an isolated pair of neutral V and Pb atoms, lowest electronic state found, positive if the Pb end is positive; scalar-relativistic r2SCAN; dipole moment μ at an interatomic distance of 2.2 Å -2.73 D; dipole moment μ at an interatomic distance of 2.4 Å -2.16 D
gaseous Ti(NMe2)4(NMe3); PBE0-D3(BJ); dipole moment 0.37 D; highest occupied molecular orbital eigenvalue, ε_HOMO -5.74 eV; computed HOMO/LUMO gap, ΔEH-L 5.32 eV; zero-point energy (ZPE) 1175.4 kJ mol⁻¹; S°_298 746 J/(mol K); harmonic frequency of the mode with the highest IR intensity 991 1/cm
two-atom system of uncharged F and Ar in free space, most stable electronic state found, plus sign indicates excess positive charge on the Ar side; scalar-relativistic r2SCAN; dipole moment μ at an interatomic distance of 1.4 Å 0.29 D; dipole moment μ at an interatomic distance of 1.5 Å 0.89 D; dipole moment μ at an interatomic distance of 1.6 Å 1.30 D; dipole moment μ at an interatomic distance of 1.8 Å 1.60 D; dipole moment μ at an interatomic distance of 2 Å 1.47 D; dipole moment μ at an interatomic distance of 2.2 Å 1.21 D
gaseous RhF5, the monomer of Rh4F20, from the crystal with space group P21/c, 2 formula units per primitive cell; rev-vdW-DF2 (remark: a free molecule has an imaginary mode; a free molecule's electronic state is unsure); dipole moment 1.16 D
gaseous Ti(NHMe)(NMe2)3; PBE0-D3(BJ); dipole moment 0.48 D; highest occupied molecular orbital eigenvalue, ε_HOMO -5.82 eV; computed HOMO/LUMO gap, ΔEH-L 5.41 eV; zero-point energy (ZPE) 781.8 kJ mol⁻¹; S°_298 594 J/(mol K); harmonic frequency of the mode with the highest IR intensity 2966 1/cm
gaseous HfCl2(NH2)2, name: diamidodichlorohafnium; ωB97M-V without VV10//ωB97X-D3(BJ); dipole moment 3.08 D
an isolated pair of neutral Si and Nb atoms, lowest electronic state found, positive if the Nb end is positive; scalar-relativistic r2SCAN; dipole moment μ at an interatomic distance of 1.1 Å 2.16 D; dipole moment μ at an interatomic distance of 1.2 Å 2.58 D; dipole moment μ at an interatomic distance of 1.3 Å 2.68 D; dipole moment μ at an interatomic distance of 1.4 Å 2.59 D; dipole moment μ at an interatomic distance of 1.5 Å 0.91 D; dipole moment μ at an interatomic distance of 1.6 Å 0.62 D
gaseous SiHI2, name: diiodosilyl radical; ωB97M-V without VV10//ωB97X-D3(BJ); dipole moment 0.66 D
gaseous Ba(C5Me5)2(thf)2, from the crystal with space group C2/c, 4 formula units per primitive cell; rev-vdW-DF2; dipole moment 8.46 D; mean Ba–O bond distance 2.804 Å; mean Ba–C bond distance 2.977 Å
gaseous C2HF, name: fluoroacetylene; ωB97M-V without VV10//ωB97X-D3(BJ); dipole moment 0.65 D; orientationally averaged static electronic polarizability 3.57 Å^3
gaseous WCl4Br, name: bromotetrachlorotungsten; ωB97M-V without VV10//ωB97X-D3(BJ); dipole moment 0.26 D
gaseous BCl2(acac), name: (acetylacetonato)dichloroborane; ωB97M-V without VV10//ωB97X-D3(BJ); dipole moment 7.58 D